* KEuSiS₄ [P2₁, #4], at a temperature of 300 K: r²SCAN median speed of heat-carrying phonons along the highest-κ direction 1.7 km/s, κ-weighted median phonon lifetime for transport along the most conductive direction 6.5 ps